rhombohedral NiPd in #166 was studied in PET-OMat-S (machine-learned potential), where its cell volume per atom equals 13.3 Å3/atom.
Within PBE, orthorhombic ordered Sn₀.₅Ge₀.₅O₂ in #31 is found to have a cell volume per atom of 11.2 Å3/atom.